With DFT-LDA, we obtain for ZrSn$_{3}$S$_{7}$Se in No. 156 (strained +3.38% in shear between [11-20] and [1-100]) a calculated minimum direct band gap of 0.933 eV.
With HSE06 hybrid DFT, we obtain for Al$_{2}$AsSb in No. 156 a calculated VBM–CBM gap of 0.92 eV.
Calculations on CaC2-type BaO$_{2}$ (+0.75% uniaxial strain parallel to [001]) with DFT (PBEsol) yield a low-frequency dielectric constant of 16.3. As measured, unstrained BaO2 (I4/mmm) has a static permittivity of 10.7 (298 K, at 2 MHz).
Calculations on Au2AgZn in P4/mmm (at 3 GPa) with HISS yield a calculated VBM–CBM gap of 0.00 eV.
With HSE06+D3(BJ), we obtain for Ti$_{3}$SO$_{5}$ in No. 157 an E$_{form}$ of -2.75 eV/atom.
Calculations on Ba2ReH7 in Cm with HISS+SOC yield a cell volume per atom of 14.2 Å3/atom.
With HSE06 hybrid DFT, we obtain for HfZrCo$_{4}$ in No. 216 a density of electronic states g(E) within roughly 0.2 eV on either side of the Fermi level of 0.760 states/eV per atom.
With r2SCAN meta-GGA, we obtain for Hf$_{5}$Au in No. 123 a minimum optical phonon frequency ω$_{min}$ at the Γ point (imaginary modes negative) of 56.18 1/cm.